Computed values

hexagonal Ti3Sn by optB88-vdW => formation energy per atom -0.29 eV per atom
Cu4SnAs4 (space group #215) by PBE => cell volume per atom 21.4 Å^3/atom
Si4GeC3 (space group #215), -2% [111] uniaxial strain by MACE-MPA-0 (machine-learned potential) => cell volume per atom 12.7 Å^3/atom
MnRuCo2Pb2 (space group #164), +0.75% [1-100] uniaxial strain by revPBE => net magnetization 0.94 μB per atom
Cd3Br4Cl2 (space group #2), -1.2% (100) biaxial strain by LDA => strain energy E_s 1.593 meV per atom, mean in-plane stress σ_∥ (positive = tensile) -0.819 GPa
Sn3Ge3N8 (space group P-6), -3% biaxial strain in the (0001) plane by rVV10 => calculated band gap 0.88 eV
zinc-blende Si0.5Ge0.5 by optB88-vdW => cell volume per atom 21.9 Å^3/atom
Mo3ReS8 (space group #187) by LDA (remark: doubtful: it includes the strain energy of another functional's geometry) => formation energy per atom -0.92 eV per atom
ordered In0.5Al0.5N (space group #156) by PBE+D3(BJ) => effective mass of electrons 0.15 mₑ
lanthanum zirconate (space group #227), +0.5% [111] uniaxial strain by PBEsol => strain energy E_s 0.215 meV per atom, axial stress under uniaxial loading (tensile positive) 1.152 GPa
silver tetraiodomercurate (space group #82), -1.2% (001) biaxial strain by GFN1-xTB (tight binding) => strain energy E_s 0.796 meV per atom, mean in-plane stress σ_∥ (positive = tensile) -0.292 GPa
GaIn3PSb2As (space group #6) by PET-OMat-S (machine-learned potential) => bulk modulus K 46 GPa
delta2-molybdenum mononitride by LDA => DOS within ~0.2 eV of E_F 0.765 states/eV per atom, ⟨v_F⟩ 3.796 10⁵ m/s
InGa5P3As3 (space group Cm), -2.25% biaxial strain in the (001) plane by GW (G0W0@PBE) => calculated band gap 1.43 eV
sulfur (space group #152) by PBEsol0 => calculated direct gap E_g,dir 4.379 eV
ordered Cd0.5Hg0.5S (space group #115) by PET-OMat-S (machine-learned potential) => C44 25.37 GPa, Poisson's ratio from the Hill-averaged bulk and shear moduli 0.349, polycrystalline P-wave velocity 3.537 km s⁻¹, polycrystalline transverse sound velocity 1.703 km s⁻¹, Debye temperature Θ_D from the average sound velocity 191.1 K
Fe3Ni2 (space group #123), (100) in-plane biaxial strain of +1.5%, no out-of-plane cell relaxation by PBE => calculated band gap 0.00 eV
HfTi3Si2Ge2 (space group Pm), -1% uniaxial strain along [100] by PBE => DOS within ~0.2 eV of E_F 0.295 states/eV per atom, strain energy E_s 1.180 meV per atom, axial stress under uniaxial loading (tensile positive) -2.400 GPa
ordered Sn0.5Ge0.5Te (space group #8) by PBEsol => cell volume per atom 28.6 Å^3/atom
Co2Fe2Ni (space group #107) by MEAM (force field) => isotropic shear modulus μ (Hill approximation) 70.79 GPa, VRH-averaged elastic modulus E 188.9 GPa
BaSrTi2O6 (space group P4/mmm) by PBE (remark: doubtful) => harmonic average of the effective mass of holes over crystal directions 1.176 mₑ
ZrAg5Sn2 (space group #25), -1% (100) biaxial strain by LDA => cell volume per atom 18.2 Å^3/atom
HfNb3N4 (space group #166), external pressure of 8 GPa by AM05 => DOS within ~0.2 eV of E_F 0.383 states/eV per atom
Li2MnF6 (space group P42/mnm) by r²SCAN (remark: doubtful: it includes the strain energy of another functional's geometry) => total energy with respect to the P-3m1 structure -32.54 meV per atom